A S(Te) center (site 2 of 3) in Pd2PtTe6 in #164 (1 of 24 replaced) was studied in PBEsol, where its density of states N(E) averaged over approximately E_F ± 0.4 eV equals 0.440 states/eV per atom.

Within HISS, N substituting for O (site 1 of 3) in FeSeO4 in Pmn21 (3.12% N) (remark: not the ground state) is found to have a computed energy gap between occupied and unoccupied states of 3.275 eV, a total spin moment per cell of 33 Bohr magnetons and a maximum spin magnetic moment on a single atom of 3.966 Bohr magnetons.

Within LDA, a Si(P) center in Al3As4In2P in #1 (1 of 4 replaced) (remark: doubtful: it includes the strain energy of another functional's geometry) is found to have an energy of substitution of 2.1 eV.

GaIn3La3Zn8 in #2 (middle pair) was studied in PBEsol, where its density of states N(E) averaged over approximately E_F ± 0.4 eV equals 0.430 states/eV per atom and its energy of the pair relative to the two isolated defects equals 0.032 eV.

Within HSE06, a (001) slab of lithium cadmium borate (LiCdBO3) in #2 (11.0 Å thin film) is found to have an average nearest-neighbor distance ⟨d_NN⟩ of 1.589 Å, a geometric slab thickness excluding atomic radii of 8.976 Å and a shortest interatomic distance of 1.363 Å.

CuSn4 (101) in #125 (4.3 Å thin film) was studied in HSEsol, where its work function φ equals 4.5 eV.

CoPd2 (100) in #12 (14.5 Å thin film) was studied in r2SCAN, where its magnetic moment per atom equals 0.9 μB/atom.

Within MACE-MPA-0 (machine-learned potential), Bi4In3O12Y in #1 is found to have an E_form of -1.8 eV/atom.

Within LDA, Li substituting for Ga in Y2GaSnGe in P21/m (1 in 6) is found to have a density of states N(E) averaged over approximately E_F ± 0.4 eV of 0.569 states/eV per atom.

MgHg2Se3 in Cm was studied in B3PW91, where its computed band gap E_g equals 1.1 eV.

A neutral Te(Se) center (site 4 of 9) in HfPt4Se9Te in #156 (supercell size: 45 atoms, reference: pure elements) was studied in BEEF-vdW (remark: doubtful: it includes the strain energy of another functional's geometry), where its formation enthalpy equals 0.3 eV.

Ti3Se in Cmcm was studied in MACE-MPA-0 (machine-learned potential) (remark: without LO-TO splitting), where its top zone-centre optical mode equals 232 1/cm.